HISS gives Al on Ga's site next to a vacancy of O in β-Ga2O3 (C2/m) (on the Ga site with 6 O neighbours at a mean 2.00 Å and the O site with 4 Ga neighbours at a mean 2.01 Å, net spin 0 μB at charge +2 and 1 μB at charge +1, in a metastable form at charge +1) (remark: one charge is never the lowest (negative U); it has rearranged away from the named sites; the pair isn't bound at some charges; the host also self-traps holes; such barriers missed their lab check, and real ones can be far lower) a classical hole trapping barrier from configuration-coordinate potential energy curves, defect charge +1 before capture of 2.11 eV. HSE06 gives a Si–B defect pair (Si_N–B_Si) in β-silicon nitride (3-fold Si-coordinated N site, mean distance 1.73 Å, total magnetic moment 1 μB for q = +1 and 0 μB for q = 0) (remark: the same atoms are lower as another defect; from an extrapolated curve; such barriers missed their lab check, and real ones can be far lower) a classical electron-capture energy barrier from the crossing of the configuration-coordinate curves, initial charge +1 of 2.39 eV. HSE06 gives a vacancy–Sn defect pair (V_O–Sn_In) in cubic indium oxide (6-fold O-coordinated In site, mean distance 2.19 Å, total magnetic moment 0 μB for q = +3 and 1 μB for q = +2) (remark: one charge is never the lowest (negative U); the pair isn't bound at some charges; the host also self-traps holes; such barriers missed their lab check, and real ones can be far lower) a classical hole trapping barrier from configuration-coordinate potential energy curves, defect charge +2 before capture of 0.71 eV. HISS predicts that a H–Ta defect pair (Hᵢ–Ta_Hf) in HfZrO₄ (HZO) (Pc) (overall spin moment 0 μB when the defect charge is -2, 1 μB when it is -3) (remark: such barriers missed their lab check, and real ones can be far lower) has a classical electron-capture energy barrier from the crossing of the configuration-coordinate curves, initial charge -2 of 0.01 eV and a Marcus activation energy for electron capture by the defect in charge state -2 of 0.01 eV. r2SCAN predicts that a vacancy–Ge defect pair (V_Si–Ge_Si) in 4H-silicon carbide (P6₃mc) (both defects at cubic (k) sites of the Si sublattice, net magnetic moment 2 μB when the charge is -2 and 1 μB when it is -3) (remark: the spin is unsure; the pair isn't bound at some charges; such barriers missed their lab check, and real ones can be far lower) has a classical electron-capture energy barrier from the crossing of the configuration-coordinate curves, initial charge -2 of 0.00 eV and a Marcus activation energy for electron capture by the defect in charge state -2 of 0.00 eV. HSE06 gives a Na–C defect pair (Naᵢ–C_Si) in silicon-I (overall spin moment 1 μB when the defect charge is 0, 0 μB when it is -1) (remark: one charge is never the lowest (negative U); the pair isn't bound at some charges; such barriers missed their lab check, and real ones can be far lower) a classical electron-capture energy barrier from the crossing of the configuration-coordinate curves, initial charge 0 of 0.14 eV, a Marcus activation energy for electron capture by the defect in charge state 0 of 0.06 eV and a hole capture barrier from Marcus theory (initial charge state -1) of 0.36 eV. r2SCAN gives a Ta–N defect pair (Ta_Hf–N_O) in monoclinic hafnium oxide (3-fold Hf-coordinated O site, mean distance 2.08 Å, total magnetic moment 0 μB for q = +2 and 1 μB for q = +1) (remark: one charge is never the lowest (negative U); the carrier changes its orbital on the way; one vibration describes it poorly; the host also self-traps holes; such barriers missed their lab check, and real ones can be far lower) a classical hole trapping barrier from configuration-coordinate potential energy curves, defect charge +1 before capture of 0.68 eV. HSE06 predicts that Ti-site Re in rutile (titanium dioxide) (overall spin moment 0 μB when the defect charge is +3, 1 μB when it is +2) (remark: depends on the cell's size; from an extrapolated curve; such barriers missed their lab check, and real ones can be far lower) has a classical electron-capture energy barrier from the crossing of the configuration-coordinate curves, initial charge +3 of 0.08 eV. r2SCAN gives a vacancy–C defect pair (V_O–C_Al) in alpha-alumina (M_tot = 0 μ_B at q = +1, M_tot = 1 μ_B at q = 0, metastable state at q = 0) (remark: one charge is never the lowest (negative U); from an extrapolated curve; such barriers missed their lab check, and real ones can be far lower) a classical electron-capture energy barrier from the crossing of the configuration-coordinate curves, initial charge +1 of 0.61 eV. HISS predicts that a Cd–Cd defect pair (Cd_Ga–Cd_Ga) in α-gallium nitride (overall spin moment 2 μB when the defect charge is 0, 1 μB when it is -1) (remark: the carrier changes its orbital on the way; from an extrapolated curve; such barriers missed their lab check, and real ones can be far lower) has a classical hole trapping barrier from configuration-coordinate potential energy curves, defect charge -1 before capture of 0.01 eV.